DFT results

* monoclinic HfO2, selenium substitutional on oxygen, on the O site with 3 Hf neighbours at a mean 2.08 Å, net spin 0 μB at charge +2 and 1 μB at charge +1: HISS + one-dimensional multiphonon theory with HSE06 coupling (remark: it has rearranged away from the named sites; one charge is never the lowest (negative U); the host also self-traps holes; depends on where the coupling is taken; such values missed their lab check badly, and real capture can be far faster) direct MPE hole capture cross section at room temperature (initial charge +1) 2.4e-19 cm²